| formula | case | functional | remark | result |
|---|---|---|---|---|
| Si4O5N2/Si(001) interface | Si dangling bond (backed by three Si, a model of the Pb1 centre) with added CH3 near the interface, located in Si, interface 2 at a distance of 1.1 Å | DFT (r2SCAN) | one site in one model; the site was built around H, so may be tight; a lower structure may be missing; its depth differs with its charge; not checked against measurements | passivation reaction energy (negative if exothermic) exchanging atoms with graphite and H2 molecules (Fermi level at mid-gap of Si) -0.52 eV; passivation reaction energy ΔEr (products minus reactants, CH4 source, 1/2 H2 by-product, EF at mid-gap of Si) 0.72 eV |
| Ga dangling bond with three N back-bonds and added CH3 near the Si3N4 interface on the polar faces of GaN | distance from interface 1 0.6 Å, within GaN, (0001) Ga-face in contact with Si3N4 | HISS | one site in one model; the site was built around H, so may be tight; a lower structure may be missing; its depth differs with its charge; not checked against measurements | passivation reaction energy (negative if exothermic) exchanging atoms with graphite and H2 molecules (Fermi level at mid-gap of GaN) 0.39 eV; passivation energy using CH4, liberating 1/2 H2, negative when exothermic, with EF at gap centre of GaN 1.84 eV |